Simulation summary

Ba4Pd2Bi5 (space group P2/m)
functional: r2SCAN+rVV10
C_abs/V of a small sphere in water (400–700 nm): 17 μm²/μm³
C_abs/V of a small sphere in water (700–1350 nm): 5.6 μm²/μm³

Ti2AlB2 (space group Cmmm)
functional: r2SCAN
ρλ along the worst axis: 30.8 ×10⁻¹⁶ Ω m²

Na3DyBi2S6 (space group C2/m)
functional: r2SCAN shifted to the HSE06 gap
refractive index at 589 nm normal to the ab plane: 2.67
na(589 nm): 2.95
refractive index nb at 589 nm: 2.96

BaSrCuSi3 (space group Fmmm)
functional: r2SCAN
free-carrier plasma frequency: 1.62 eV
root-mean-square Fermi velocity: 4.07 ×10⁵ m/s
electrical resistivity times electron MFP: 78.3 ×10⁻¹⁶ Ω m²
minimum plasma energy ħω_p: 1.20 eV
highest plasma frequency ωp in any direction: 1.87 eV
electrical resistivity times electron mean free path (ρ·λ) for transport along the best axis: 58.5 ×10⁻¹⁶ Ω m²

KIn2I3 (space group I4/mmm)
functional: r2SCAN+rVV10
formation energy per atom: -0.87 eV atom⁻¹

Tm(OH)2Br (space group P21/m)
functional: HSE06
remark: 4f levels left out
computed minimum direct band gap: 5.28 eV

Ni2CoO2(BO3) (space group Pbam)
functional: r2SCAN+U shifted to the HSE06 gap
RI (long-wavelength limit): 2.14
electronic dielectric constant: 4.59
optical constant n at 589 nm: 2.23
long-wavelength refractive-index anisotropy: 0.111
optical anisotropy Δn (589 nm): 0.153
Vd: 16

Y2Sc4S9 (space group P-3c1)
functional: r2SCAN
electron effective mass: 1.90 m₀

RhPdAl2 (space group P4/mmm)
functional: r2SCAN
interband ε2 at 0.5 eV: 74
interband ε2 at 0.75 eV: 29
interband ε2 at 1 eV: 15
interband ε2 at 1.25 eV: 9.8
interband ε2 at 1.5 eV: 6.7
interband ε2 at 2 eV: 7.1

CuCrP2S6 (space group P21/c)
functional: r2SCAN+rVV10
density-of-states mass md* for holes: 3.7 m₀
effective density of states for holes at T = 300 K: 1.8e+20 per cm³
VB1–VB2 splitting in the spin channel of the VBM: 0.04 eV

BaSrCu3AmO6 (space group P4mm)
functional: r2SCAN
remark: Two compounds that might be among its lowest competing phases, Ba8Sr2Cu15Am5O35 (structure by analogy, space group Pmm2, with 65 atoms in its primitive cell) and Ba5Sr2Cu5Am8O25 (structure by analogy, space group Pbam, with 90 atoms in its primitive cell), went uncalculated, so the energy above the hull may be too low
formation energy relative to the convex hull: 46 meV atom⁻¹

Ba2CaAuO6 (space group Fm-3m), 197Au Mössbauer spectrum
functional: r2SCAN
Au quadrupole splitting: 0.00 mm/s

AgCo2GaF8 (space group C2/m)
functional: r2SCAN+U
electron DOS effective mass: 0.50 m₀
300 K effective density of conduction-band states NC: 8.8e+18 per cm³
splitting between the lowest CB and the next like-spin CB: 0.34 eV
hole effective mass mp*: 4.2 m₀
density-of-states mass md* for holes: 11 m₀
effective density of states for holes at T = 300 K: 9.1e+20 per cm³

SrCaCuGeSi2 (space group Fmmm)
functional: r2SCAN
wavelength of the reflectance dip: 400 nm
reflectance at the dip: 42 %

K2NbCl6 (space group P4/mnc)
functional: r2SCAN+rVV10
magnetic moment at the Nb site: 0.63 μ_B

CuPS3 (space group P42/mnm)
functional: r2SCAN shifted to the HSE06 gap
n⊥c (λ = 589 nm): 2.63
refractive index n in the crystallographic c direction at λ = 589 nm: 2.99